crystal, space group, case, method, result
NiGeOS, P4/nmm, -, r2SCAN+rVV10, ΔH_f -0.6 eV/atom
InAl3SbAs3, P3m1, under biaxial strain of -2% in the (0001) plane, HSE06, computed energy band gap 1.2 eV